Crystal  System  Functional  Saddle-point distance R(H···Cl) of the bond formed in the reaction [Å]  Saddle-point distance R(Ge···O) of the bond formed in the reaction [Å]  TS bond length of the scissile O-H bond [Å]  TS bond length of the scissile Ge-Cl bond [Å]
α-cristobalite SiO2(101) with 4.9 single silanols per nm²  reaction O-H* + GeCl4 → O-GeCl3* + HCl (first ligand exchange), 1.63 nm² cell  r2SCAN+rVV10  1.95  1.93  1.01  2.66